crystal	symmetry	case	method	remark	result
gaseous Cu(CH3O)(vtms)	-	vtms: vinyltrimethylsilane, SiC5H12	ωB97X-D3(BJ)	-	molecular dipole moment 4.97 D
a single Cu adatom at a B step (with a triangular microfacet) of Mg(0001)	-	-	transition-state theory on r2SCAN+rVV10	this method missed its lab check on barriers; the adatom is metastable, as it's lower once it enters or rearranges the surface; only a scale, as the barrier is under 3 kT	terrace diffusion hop rate per path at 25 °C 7.1e+11 s⁻¹; terrace diffusion hop rate per path at 100 °C 8.8e+11 s⁻¹; terrace diffusion hop rate per path at 250 °C 1.1e+12 s⁻¹; terrace diffusion hop rate per path at 400 °C 1.3e+12 s⁻¹
O vacancy in amorphous In–Ga–Zn–O with a cation ratio In:Ga:Zn of 2:1:1	-	electron chemical potential at the CBM, 32 sampled sites that can bind excess electrons	HISS	a learned potential made the glass; not checked against measurements	fraction of sites with stable charge state 0 50 %; fraction of sites with stable charge state +2 50 %
intermediate of the gas-phase oxidative addition Rh(EtCp) + SiH2Cl2 → RhH(SiHCl2)(EtCp)	-	S = 1, with both the original and the newly formed bonds	PBE0-D3(BJ)//ωB97X-D3(BJ)	not checked against measurements	enthalpy minus the summed enthalpies of the isolated reactants, all at 298 K -146.4 kJ/mol
Si2CN4	Aea2, orthorhombic	point defect Y_C	r2SCAN meta-GGA	-	Y local moment for q = 0 (PAW sphere) -0.07 μB
hydroxylated α-Al2O3(1-102), with 4.1 terminal OH and 4.1 bridging OH per nm²	-	S atom (bonded to H and C, and to Al of the surface; accepting an H bond from O, donating an H bond to O) of intact adsorbed EtSH, coverage 0.82 per nm²	PBEsol ΔSCF on r2SCAN+rVV10 geometries	its lab check passed, but had no case like this; at best metastable, as a reacted form is lower	S 2p3/2 BE (vs. E_vac of the adsorbate-free surface, one-point calibration to experiment) 167.81 eV
the gas-phase dissociative electron attachment e⁻ + Ge(NHMe)(NEtMe) → Ge(NEtMe) + NHMe⁻	-	-	CCSD(T)//ωB97X-D3(BJ)	not checked against measurements	thermochemical threshold at 0 K 2.89 eV
MoN	Pnma, orthorhombic	point defect Mg_Mo, chemical potentials bounded by the elemental phases or spontaneous vacancy formation, competing compounds not considered	PBEsol on r2SCAN geometries	not checked against measurements; the perfect host can distort, which makes this less sure	solution energy of Mg under Mo-rich conditions, relative to bulk Mg -0.54 eV; solution energy of Mg under N-rich conditions, relative to bulk Mg -1.61 eV
non-crystalline In-Ga oxide of metal composition In:Ga = 2:1	-	Ga atom (bonded to 4 O; to 5 O without the defect; 3.93 Å from the defect) at an O vacancy holding two H (charge +2; as one H on metal and a hydroxyl; the missing O was bonded to 2 In and 2 Ga; nearest metals Ga at 1.8 Å, Ga at 1.9 Å, In at 2.7 Å, In at 3.2 Å and Ga at 3.5 Å)	LAK on r2SCAN geometries	such values missed their lab check; a learned potential made the glass; includes a lasting rearrangement of the glass	⁷¹Ga quadrupolar coupling constant C_Q 23.9 MHz
gaseous PtCl2(CO)2	-	name: dicarbonyldichloroplatinum	binary-encounter-Bethe (BEB) theory on G0W0 levels//ωB97X-D3(BJ)	not checked against measurements	total ionisation cross section σ_ion for 12 eV electrons 0.747 Å²; total ionisation cross section σ_ion for 15 eV electrons 2.98 Å²; total ionisation cross section σ_ion for 20 eV electrons 6.71 Å²; total ionisation cross section σ_ion for 30 eV electrons 12.5 Å²; total ionisation cross section σ_ion for 50 eV electrons 17.3 Å²; total ionisation cross section σ_ion for 70 eV electrons 18.5 Å²
layered hexagonal (held flat) Al0.75Sc0.25N with O on 6.25% of the anion sites and compensating vacancies on 2.08% of the cation sites	-	clamped to the wurtzite phase's (0001) plane at -2% biaxial strain, one quasi-random Al35Sc12N45O3 cell	DFT-LDA	not checked against measurements	energy relative to the wurtzite film 385.6 meV per formula unit
single Cu atom adsorbed at a close-packed step of Pt(100)	-	-	transition-state theory on RPBE with r2SCAN+rVV10's prefactor	the same calculation in r2SCAN+rVV10 missed its lab check on barriers	terrace diffusion hop rate per path at 25 °C 21 s⁻¹; terrace diffusion hop rate per path at 100 °C 3800 s⁻¹; terrace diffusion hop rate per path at 250 °C 1.5e+06 s⁻¹; terrace diffusion hop rate per path at 400 °C 4e+07 s⁻¹
uncovered (110) face of molybdenum	-	band of the rock of CH3 bonded to Si (mixed with the rock of CH3 bonded to Mo and Si; the higher in wavenumber of 2 such; one mode per cell) at the reacting site before the step F* + SiMe3* → SiMe3F (earlier: SiMe3F dissociates at its bond to F), A_cell = 1.1 nm²	GGA-PBEsol	such values missed their lab check in r2SCAN+rVV10	harmonic wavenumber 787 1/cm
amorphous InGaZnO4 quenched at 3 K/ps	-	O atom (bonded to 2 In and 1 Zn; 1.54 Å from the defect) at interstitial H (charge -1; as a hydroxyl; nearest metals Ga at 2.3 Å, Zn at 2.4 Å, Zn at 2.5 Å, Zn at 2.6 Å and In at 2.6 Å)	LAK on r2SCAN geometries	such values missed their lab check; a learned potential made the glass; it may ionize in a larger cell; metals trap two of the electrons, and in HSE06 such forms are almost never as stable as charge +1	C_Q(¹⁷O) 3.28 MHz
MFM capacitor at V = 0 (film: Pca21 Hf0.5Zr0.5O2 (001), both electrodes: IrO2 (100) with O termination)	-	8 cation planes thick, ordered alloy, rutile IrO2 strained to fit the film, abrupt single-domain model, polarization counted from cubic fluorite, with 1/2 O removed and 1/2 F added for each outermost cation at its top interface	spin-polarized r2SCAN+rVV10 on geometries relaxed without spin	not checked against measurements; an electrode reconstructed	up-polarity energy with respect to down polarity 0.33 J/m^2
α-cristobalite SiO2(101) surface with 4.9 single silanol groups per nm²	-	band of the O-H stretch of hydrogen-bonded OH bonded to Si (one mode per cell) at the reacting site before the step Hf-O-H* + SiMe3(NMe2) → Hf-O-SiMe3* + HNMe2 (earlier: HfCl4 binds at O-H and loses Cl as HCl, then H2O replaces the grafted group's Cl with OH, releasing HCl (three times)), A_cell = 1.6 nm²	r2SCAN+rVV10	such values missed their lab check in r2SCAN+rVV10; rough for a hydrogen-bonded group	anharmonic frequency (Morse estimate) 3067 1/cm
hydroxylated m-HfO2(-111) with terminal and bridging OH coverages of 2.3 and 2.3 nm⁻²	-	O atom (bonded to C; O-C 1.14 Å; one of 2 alike) of intact adsorbed Cr(CO)6, areal coverage of 0.76 per square nanometer	r2SCAN ΔSCF on r2SCAN+rVV10 geometries	its lab check passed, but had no case like this; a bond of the surface opens	initial-state component of the O 1s binding energy shift with respect to the substrate line 2.44 eV
ZB GaAs	-	point defect Ru_Ga, ground-state structure at each charge state q	DD-r2SCAN	the spin is unsure	acceptor ionization energy (-/0) 1.09 eV; pressure derivative of the (0/-1) level position above the valence-band maximum 12 meV/GPa; pressure coefficient of the depth of the (0/-1) charge transition level below the conduction band edge 102 meV/GPa
gas-phase silylation Pt(MeCp)(CH3)3 + SiHCl3 → Pt(SiCl3)(MeCp)(CH3)2 + CH4	-	-	PBE0-D3(BJ)//ωB97X-D3(BJ)	not checked against measurements; part of the path wasn't followed, so the barrier may be higher	enthalpic barrier at 298 K from infinitely separated reactants along the singlet reaction path 105.3 kJ/mol
zinc blende InP	-	point defect Os_In, net spin moment: 0 μB for charge +1, 1 μB for charge 0	HISS	such values missed their lab check	photoluminescence linewidth at 0 K for recombination of a conduction-band electron with the defect in charge state +1 0.15 eV; full width at half maximum of the emission band at 0 K for hole capture at charge 0 0.15 eV
gas-phase dissociative electron attachment e⁻ + PtHMe(cod) → PtMe(cod)⁻ (rearranged) + H	-	cod: 1,5-cyclooctadiene	PBE0-D3(BJ)//ωB97X-D3(BJ)	not checked against measurements	thermochemical threshold at 0 K 2.26 eV
uncovered (111) face of copper	-	surface Cu atom (bonded to 9 Cu, and to O of the adsorbate; 0.2 Å above the adsorbate-free surface's top heavy atom) beside intact adsorbed AlMe2(OiPr), areal coverage of 0.67 per square nanometer	PBEsol ΔSCF on r2SCAN+rVV10 geometries	its lab check passed, but had no case like this	Cu 2p3/2 binding energy (referenced to the Fermi level, calibrated to one measured line) 932.45 eV; EB(Cu 2p3/2) − EB(substrate Cu 2p3/2) -0.36 eV
single interstitial Li atom in a-TeO2	-	in the +1 charge state, mean over the most stable site of each cell	r2SCAN meta-GGA	a learned potential made the glass	Bader charge on the Li atom 0.90 e; M_tot 0.0 μB
the gas-phase ligand exchange WH3Cl3 + AlH3 → WH4Cl2 + AlH2Cl	-	-	PBE0-D3(BJ)//ωB97X-D3(BJ)	not checked against measurements	ΔH of reaction at 298 K -53.0 kJ/mol
gas-phase reaction Zr(OMe)4(NMe3) → Zr(OMe)4 + NMe3	-	-	PBE0-D3(BJ)	not checked against measurements	entropy of reaction at 298 K and 1 bar 154 J/(mol K)
Al0.67Sc0.33N (wurtzite), Y content 16.7% of cation sites	-	(0001) film with εxx = εyy = -1% in the film plane, one Al24Sc16Y8N48 SQS supercell, all dipoles reversed together via the layered hexagonal structure	r2SCAN meta-GGA	-	spontaneous polarisation along c, taken as half the switched charge 98.6 μC cm⁻²
bilayer of GaSe-type GaInS2 (S-Ga-In-S from the bottom) in AbbA BccB stacking	-	stacking written from the bottom layer up, anion sites capitalized	r2SCAN+rVV10	not checked against measurements	ΔV (top vacuum − bottom vacuum) -787.7 mV; 2D electron density lost by the bottom layer to the top layer -0.31 ×10¹² cm⁻²
amorphous InGaZnO_x (In/Ga/Zn molar ratio 2/1/3)	-	11 O atoms (those within 4 Å of the defect) at an O vacancy (charge 0; the missing O was bonded to 3 In and 1 Zn; nearest metals In at 2.2 Å, In at 2.3 Å, Zn at 2.4 Å, Zn at 3.2 Å and Zn at 3.2 Å)	r2SCAN meta-GGA	not checked against measurements; a learned potential made the glass; it may ionize in a larger cell; includes a lasting rearrangement of the glass	average O 1s XPS binding-energy shift (initial-state approximation, referenced to the same atoms without the defect) 0.10 eV
the reaction (Cp)* → CHCHCHCHCH* on Co/Si-terminated CoSi2(110)	-	-	harmonic transition-state theory on rev-vdW-DF2	this method missed its lab check on barriers	decadic logarithm of the forward rate coefficient in s⁻¹ at 200 °C 5.4; decadic logarithm of the forward rate coefficient in s⁻¹ at 300 °C 6.9; decadic logarithm of the forward rate coefficient in s⁻¹ at 400 °C 7.9; log10 of the reverse rate coefficient in s⁻¹ at 300 °C 5.8
breaking of the Si-Ge bond in a cluster model of SiGe, Si(GeH3)(SiH3)(OH)-GeH3, on reaction with HF in the aqueous phase	-	associative attack at 1 molar etchant, with 3 more water molecules included explicitly	ωB97M-V/SMD//B3LYP-D4	this method missed its lab check; in ωB97M-V/SMD it lies below a neighboring minimum, so is no barrier from that side	G(TS1) − ΣG(isolated reactants) at 25 °C (Si–F bond formation and 2 H transfers) 56.9 kJ/mol
amorphous InGaZnO_x (In/Ga/Zn molar ratio 4/1/1)	-	In atom (neighbours O at 2.07, 2.08, 2.12, 2.24 and 2.34 Å; nearest metal Zn at 3.00 Å; 2.47 Å from the defect) at an O vacancy with one H 3.5 Å away (charge 0; as H on metal; the missing O was bonded to 2 In, 1 Ga and 1 Zn; the metals nearest to the vacant site are Zn at 1.9 Å, In at 1.9 Å, Zn at 2.7 Å, In at 2.7 Å and In at 3.5 Å)	LAK on r2SCAN geometries	not checked against measurements; a learned potential made the glass; it may ionize in a larger cell; the isotropic part lacks core polarization; this form is never the stable one in HSE06	a_iso(¹¹⁵In) 49.2 MHz; principal value of A(¹¹⁵In) with the smallest magnitude 45.4 MHz; intermediate-magnitude principal value of the ¹¹⁵In hyperfine tensor 46.1 MHz; principal ¹¹⁵In hyperfine coupling constant of greatest magnitude 56.2 MHz
ZnS (wurtzite), Mg content 25% of cation sites	-	stress-free, Zn36Mg12S48 SQS supercell, one configuration	HSE06 hybrid DFT	not checked against measurements	square of the thickness-mode electromechanical coupling factor kt 0.9 %